## AlGaN2 (space group R-3m)
optB88-vdW results
volume per atom: 9.0 Å3/atom

## KLaSn2O6 (space group P4/mmm), +0.5% biaxial strain in the (110) plane
HSE06@PBE results
computed lowest direct band-gap energy E_dir: 3.987 eV

## CdMgSe4Zn2 (space group Pm)
DFT (PBEsol) results
computed lowest direct band-gap energy E_dir: 1.344 eV

## CoNi3Si8 (space group Pmmm), +1.5% biaxial strain in the (001) plane
r2SCAN meta-GGA results
unit-cell parameter a: 3.847 Å
unit-cell parameter b: 5.394 Å
c-axis length: 7.513 Å
theoretical density: 4.896 g/cm^3
average distance from each atom to its closest neighbor: 2.310 Å
shortest Ni–neighbor distance in the first coordination shell: 2.313 Å

## Cd2MgSe4Zn (space group R3m)
DFT-LDA results
remark: doubtful: the cell isn't fully relaxed
directional harmonic mean hole mass ⟨1/m_h*⟩⁻¹: 0.201 mₑ

## BiF6Rb (space group R-3)
r2SCAN meta-GGA results
computed E_g: 3.87 eV

## O7TeZn4 (space group F-43m)
DFT-LDA results
ΔE_f: -1.53 eV atom⁻¹

## AlGa2P3 (space group Cmc2_1), Cmc21 order with 33% unlike pairs
DFT (PBEsol) results
volume per atom: 20.2 Å3/atom

## PdPtSeTe (space group Pmm2)
SevenNet-0 (machine-learned potential) results
G_Hill: 11.36 GPa
VRH Young's modulus: 32.65 GPa
Hill-averaged Poisson ratio: 0.437
longitudinal sound velocity v_l (polycrystalline): 3.424 km/s
shear sound speed (polycrystalline): 1.148 km/s
Debye temperature derived from elastic moduli: 133.9 K

## BiSb3Se3Te3 (space group R3m)
PBE+D3(BJ) results
unit-cell parameter a: 4.179 Å
c-axis length: 57.89 Å
theoretical density: 6.793 g/cm^3
average distance from each atom to its closest neighbor: 2.951 Å
shortest Sb–neighbor distance in the first coordination shell: 2.841 Å
distance from antimony to the furthest atom in its first coordination sphere: 3.164 Å

## O8Ti3Zr (space group Cm), at 5 GPa
HSE06 hybrid DFT results
computed lowest direct band-gap energy E_dir: 4.641 eV

## cubic O3SrTi
optB88-vdW results
remark: doubtful
directional harmonic mean hole mass ⟨1/m_h*⟩⁻¹: 1.178 mₑ